layered perovskite La<sub>2</sub>Ti<sub>2</sub>O<sub>7</sub> [P2<sub>1</sub>, No. 4], native O interstitial | r2SCAN with HSE06 band edges | N<sub>unpaired</sub> (q = +3): 1 | N<sub>unpaired</sub> (q = +2): 0.00 | N<sub>unpaired</sub> (q = 0): 0.00 | N<sub>unpaired</sub> (q = -2): 0.00
Ba2BN2F [Pnma], O on F's site | r2SCAN with HSE06 band edges (remark: further charges may be stable) | N<sub>unpaired</sub> (q = 0): 1 | N<sub>unpaired</sub> (q = -1): 0.00